First-principles data

According to r2SCAN, Mn6RuPt in P4/mmm has a volume of 14.1 Å³/atom. According to r2SCAN, BaCaRu2Si2 in P4mm has a formation energy of -0.65 eV/atom.